Calculated properties

We ran r2SCAN+rVV10 on Si0.8B0.2O1.18N0.48 glass (remark: a learned potential made the glass) and found that its density is 2.376 g/cm³, its Young's modulus is 95.0 GPa, its mean coordination of the cations is 3.76, its mean bond length is 1.622 Å and its formation energy is -2.25 eV/atom. When Cu73Si27 glass (at.%) is calculated with r2SCAN (remark: a learned potential made the glass), the density is 7.335 g/cm³, the mean coordination is 11.7, the mean bond length is 2.542 Å and the formation energy is 0.0177 eV/atom. We ran r2SCAN on Zr65B20N15 glass (at.%) (remark: a learned potential made the glass) and found that its density is 6.251 g/cm³, its mean coordination is 10.9, its mean bond length is 2.874 Å and its formation energy is -0.651 eV/atom. We ran r2SCAN+rVV10 on (La2O3)0.42(Al2O3)0.261(HfO2)0.319 glass (remark: a learned potential made the glass) and found that its density is 6.022 g/cm³, its Young's modulus is 97.1 GPa, its mean coordination of the cations is 5.93, its mean bond length is 2.259 Å and its formation energy is -3.60 eV/atom. When ZrO2–SiO2–HfO2–TiO2 glass (41 mol% ZrO2, 29 mol% SiO2, 25 mol% HfO2, 5 mol% TiO2) is calculated with r2SCAN+rVV10 (remark: a learned potential made the glass), the density is 5.413 g/cm³, the Young's modulus is 106 GPa, the mean coordination of the cations is 5.53, the mean bond length is 2.003 Å and the formation energy is -3.42 eV/atom. When Ga15As45S40 glass (at.%) is calculated with a learned potential, the density is 3.710 g/cm³, the number density is 39.20 atoms/nm³ and the mean coordination is 2.843. When Si0.67Al0.33O0.73N0.73 glass is calculated with r2SCAN+rVV10 (remark: a learned potential made the glass), the density is 2.904 g/cm³, the Young's modulus is 172 GPa, the mean coordination of the cations is 4.08, the mean bond length is 1.749 Å and the formation energy is -2.01 eV/atom. We ran r2SCAN on Cu50Ti21Nb10B19 glass (at.%) (remark: a learned potential made the glass) and found that its density is 7.139 g/cm³, its mean bond length is 2.579 Å and its formation energy is -0.0647 eV/atom. We ran r2SCAN+rVV10 on amorphous As45S50Se5 (remark: a learned potential made the glass) and found that its density is 3.339 g/cm³, its Young's modulus is 14.5 GPa, its mean coordination is 2.44, its mean bond length is 2.314 Å and its formation energy is -0.0532 eV/atom. When Mo45Ti10W5B40 glass (at.%) is calculated with r2SCAN (remark: a learned potential made the glass), the density is 8.487 g/cm³, the mean coordination is 11.3, the mean bond length is 2.574 Å and the formation energy is -0.167 eV/atom. We ran r2SCAN+rVV10 on amorphous Si83B17 oxynitride with 30% N (remark: a learned potential made the glass) and found that its density is 2.490 g/cm³, its Young's modulus is 108 GPa, its mean coordination of the cations is 3.82, its mean bond length is 1.632 Å and its formation energy is -2.24 eV/atom. We ran r2SCAN+rVV10 on amorphous Si56B27Na17 oxide (remark: a learned potential made the glass) and found that its density is 2.094 g/cm³, its mean bond length is 1.732 Å and its formation energy is -2.77 eV/atom.